Simulation summary

## amorphous Si$_{3}$N$_{4}$ with surface densities of 4.3 NH$_{2}$ and 4.3 NH per nm², RuO4 adsorbed on a full inhibitor layer of CF3COOH (bound by CF3COOH + NH2* → C2O2F3* + NH3; 3.4 per nm²), 1.16 nm² periodic slab model
HSE06-D3(BJ)//r²SCAN+rVV10 results
remark: not checked against measurements; one patch of a glass that a learned potential made; the slab has a lower form
adsorption energy for molecular (undissociated) adsorption, negative if favorable: -0.51 eV

## tungsten mononitride (No. 221), neutral N vacancy, Δμ_N = 0 relative to the pure element
PBEsol on rescaled r²SCAN geometries results
remark: not checked against measurements
formation enthalpy: 3.22 eV

## gas-phase reaction GeF4(NMe3) → GeF4 + NMe3
ωB97M(2)//PBE0-D3(BJ) results
remark: not checked against measurements
bond dissociation enthalpy, ΔH_298: 93.6 kJ mol⁻¹

## SiO$_{2}$ (amorphous, 4.1 surface OH per nm²), Al atom (in CH3Al; bonded to C, and to 2 O of the surface) of the adsorbed product of the step O-H* + O-AlMe2* → (O)2AlMe* + CH4 (earlier: AlMe3 monomer binds at O-H and loses Me as CH4), adsorbate coverage of 0.69 per nm²
PBEsol ΔSCF on r²SCAN+rVV10 geometries results
remark: its lab check passed, but had no case like this; one small patch, and a learned potential made the glass; the surface is metastable, as it has a lower form; its calibration, in a metal, may not carry over; the product may have lower forms
Al 2p3/2 XPS binding energy referred to the vacuum level of the surface before adsorption and calibrated to a single measured peak: 80.64 eV